First-principles data

[r2SCAN+rVV10//rev-vdW-DF2] dissociation of adsorbed SiHBr into SiBr* and H* on Si-terminated TaSi2(10-12) (remark: not checked against measurements; the surface itself rearranges): reaction energy (each species adsorbed separately) = -0.30 eV
[rev-vdW-DF2//r2SCAN+rVV10] bixbyite In2O3(111) ALD starting surface with 3.4 bridging hydroxyls (OH) per nm², reaction O-H* + O-GaMe2* → (O)2GaMe* + CH4 (later ligand exchange; following O-H* + GaMe3 → O-GaMe2* + CH4; the grafted Ga is bonded to one O and one OH of the surface), 1.78 nm² slab cell (remark: not checked against measurements; may be largely strain): reaction energy (to the separated products) = 0.92 eV, reaction energy (to the adsorbed products, before desorption) = 0.73 eV, desorption energy of the gaseous product = 0.19 eV
[optB88-vdW//r2SCAN+rVV10] amorphous Al2O3 surface bearing 7.2 OH groups per nm², reaction [C4H9O3P]H* + Mo(NtBu)2(NMe2)2 → [C4H9O3P]Mo(NtBu)2(NMe2)* + HNMe2 (Mo(NtBu)2(NMe2)2 = bis(tert-butylimido)bis(dimethylamido)molybdenum) at a full inhibitor layer of butylphosphonic acid (bound by BuPO3H2 + OH* → PC4H10O3* + H2O; 5.4 per nm²), less one molecule per cell,, lateral cell area: 1.11 nm² (remark: not checked against measurements; a chelated product may be lower; one patch of a glass that a learned potential made; the reference layer relaxed to a lower form; the slab has a lower form): reaction energy (from the separated reactants to the adsorbed products) = -1.88 eV, reaction energy (from the separated reactants to the separated products) = -1.53 eV
[RPBE//rev-vdW-DF2] surface reaction between IrCl(CO)3* and Si(CH3)3* giving Ir(CO)3* and SiCl(CH3)3* on iridium (111) (remark: this method puts whole depositions too far uphill): reaction energy (each species adsorbed separately) = -0.13 eV